* a-InGaZnO (In:Ga:Zn = 3:1:1), In atom (bonded to 5 O; to 6 O without the defect; 2.63 Å from the defect) at an O vacancy (charge 0; the missing O was bonded to 3 In and 1 Ga; nearest metals In at 1.7 Å, Ga at 1.7 Å, In at 2.6 Å, In at 2.8 Å and In at 3.5 Å): HSE06 on r²SCAN geometries (remark: such values missed their lab check, which had only other elements; a learned potential made the glass) nuclear quadrupole interaction constant C_Q(¹¹⁵In) -292 MHz
* amorphous InGaZnO4, In atom (bonded to 5 O at 2.08 to 2.21 Å), pristine structure from quench run 7: LAK on r²SCAN geometries (remark: such values missed their lab check, which had only other elements; a learned potential made the glass) nuclear quadrupole interaction constant C_Q(¹¹⁵In) 285 MHz
* amorphous In-Ga-Zn oxide (In:Ga:Zn = 10:1:1), In atom (bonded to 5 O; 3.51 Å from the defect) (the higher in coupling of 2 such) at interstitial H (charge +1; as a hydroxyl; nearest metals In at 2.5 Å, In at 2.7 Å, Zn at 2.7 Å, In at 2.9 Å and In at 3.1 Å): DFT-r2SCAN (remark: such values missed their lab check, which had only other elements; a learned potential made the glass) nuclear quadrupole interaction constant C_Q(¹¹⁵In) 180 MHz, EFG tensor asymmetry 0.72
* a-InGaZnO (In:Ga:Zn = 5:1:3), In atom (bonded to 6 O; 3.04 Å from the defect) at an O vacancy holding two H (charge +2; as one H on metal and a hydroxyl; the missing O was bonded to 3 In and 1 Zn; nearest metals In at 2.1 Å, In at 2.1 Å, In at 2.6 Å, Zn at 2.7 Å and In at 3.6 Å): LAK on r²SCAN geometries (remark: such values missed their lab check, which had only other elements; a learned potential made the glass; includes a lasting rearrangement of the glass) nuclear quadrupole interaction constant C_Q(¹¹⁵In) -230 MHz